With PBEsol+D3(BJ), we obtain for NaO2Tl [R-3m] (under biaxial strain of -2% in the (0001) plane) an E(ε) − E(0) of 7.215 meV atom⁻¹ and an average in-plane stress (tensile positive) of -4.526 GPa.